GaN (10-10) facet with one Ga–NH₂ bond per top Ga and one N–H bond per top N, reaction NH2* + H2O2 → OOH* + NH3 (surface group's replacement), lateral cell size 0.99 nm² by HSE06-D3(BJ)//r2SCAN+rVV10 (remark: not checked against measurements) => activation energy E_a measured from the adsorbed state 0.92 eV, TS energy relative to isolated reactants 0.08 eV, backward barrier from an intermediate 0.31 eV
Ge(111), with one H on each top Ge atom, reaction Ge-H* + InMe3 → Ge-InMe2* + CH4 (ligand exchange on a hydrogen-ended surface), 1.25 nm² cell by RPBE//r2SCAN+rVV10 (remark: not checked against measurements) => E_a from the adsorbed state 1.10 eV, E_TS relative to separated reactants 1.27 eV, reverse activation barrier measured from the adsorbed final state 2.20 eV, overall reaction barrier, maximum energy rise from any state to a subsequent state, including product desorption 1.27 eV
layered hexagonal (held flat) ZnO with Li on 16.7% of the cation sites and Al on 16.7% of the cation sites, stress-free, one quasi-random Zn32Li8Al8O48 cell by r2SCAN+rVV10 (remark: not checked against measurements) => energy referenced to the wurtzite polymorph 67.2 meV per formula unit
PH adsorbed on RuAl(110) exposing both Al and Ru atoms by optB88-vdW//rev-vdW-DF2 (remark: the same calculation in rev-vdW-DF2 missed its lab check) => formation energy relative to PH₃(g) and H₂(g) -1.68 eV
theta-alumina, substitutional Hf impurity at the Al site complexed with a substitutional Mg impurity at the Al site, charge -1, spin 1/2, on the Al site with 6 O at a mean 1.93 Å and the Al site with 6 O at a mean 1.93 Å, about C1 symmetry, nucleus: Al with 4 O at 1.75 to 1.79 Å, 3.0 Å from the atom with the most spin by PBEsol on HSE06 geometries => ²⁷Al nuclear quadrupole coupling constant (NQCC) -5.14 MHz, spin density integrated over the atom's Voronoi cell 0.093 electrons
clean hexagonal La₂O₃(0001) after uptake of 11.6 HBr/nm², A = 1.20 nm² per surface cell by r2SCAN+rVV10 (remark: a rebuilt layer, which a real surface needn't reach) => mean q_Bader(La) before modification, lifted surface La bonded to 2 added Br atoms 2.09 e, ⟨q_Bader⟩ after modification, lifted surface La bonded to 2 added Br 2.19 e, initial mean length of the La–O back bonds that survive modification, for surface La that ends up lifted and bonded to 2 added Br 2.508 Å, mean intact La–O back-bond length after modification for a raised surface La atom bound to 2 added Br 2.481 Å
Cd-substituted SiGe (F-43m, 1.56% Cd occupancy on the Si site, 3.7×10²⁰ cm⁻³), ordered-alloy model, periodic arrangement of neutral dopant atoms, cell size and shape as in the undoped r2SCAN bulk by r2SCAN (remark: not checked against measurements) => mean lattice strain Δa/a on cell relaxation 0.128 %, lattice strain Δa/a_0 normalised by the number of dopant atoms per unit volume 3.49 Å3, theoretical ΔE_g from dopant-induced strain only 0.006 eV
undercoordinated Si site (one dangling bond, three bonds to Si) occupied by B instead of Si near the interface between a film of HfO₂ and its Si(001) substrate, 0.7 Å from the bottom HfO₂/Si(001) interface (interface 2), on the Si side by HSE06 (remark: one site in one model; shallow levels aren't counted) => equilibrium charge state at E_F = E_VBM of Si 0.00 e, q(E_F = E_C), Si -1 e
Mo(110) slab with a p(2×1) array of O adatoms in threefold-coordinated hollows (½ monolayer), Si atom (bonded to 3 H and N) of intact adsorbed SiH3(NMe2), θ = 0.89 nm⁻² by PBEsol ΔSCF on r2SCAN+rVV10 geometries (remark: not checked against measurements; at best metastable, as a reacted form is lower) => core-level Si 2p3/2 binding-energy shift (relative to Si bonded to 3 H and N in gaseous SiH3(NMe2), after adding the adsorbate-free surface's work function) -0.86 eV
O_i near the a-ZrO₂/a-Al₂O₃ interface, 5.3 Å into amorphous ZrO₂ from interface 1, bonded to 1 O + 2 Zr at charge +2 and to 3 Zr at charge -2 by TASK (remark: one site in one model; a metastable level in HSE06; not converged with the cell's size; its depth differs with its charge; the same calculation in HSE06 missed its lab check) => defect level (0/-1) above E_V of a-ZrO₂ 1.38 eV
clean Si(100)-p(2×2) (buckled dimers) + 13.5 F/nm², one impact of a neutral 75 eV Ar atom, impact along the surface normal, aimed at 0.1 Å from the centre of the broadest gap between the top-lying atoms, b = 1.44 Å relative to F 0.5 Å below the top and b = 0.89 Å relative to Si 3.5 Å below the top, slab at 0 K, depths from the host's highest atom, sign negative above it by r2SCAN molecular dynamics (remark: one trajectory, not a mean) => total kinetic energy of the slab atoms after 511.3 fs 3.63 eV
uncovered (111) face of rhodium, band of the C-H stretch of CH3 bonded to C (the lower in wavenumber of 2 such; one mode per cell) at the reacting site before the step Et* + H* → C2H6 (earlier: C2H6 dissociates at a bond to H), A_cell = 1.0 nm² by PBEsol (remark: such values missed their lab check in r2SCAN+rVV10) => harmonic vibrational frequency 2462 1/cm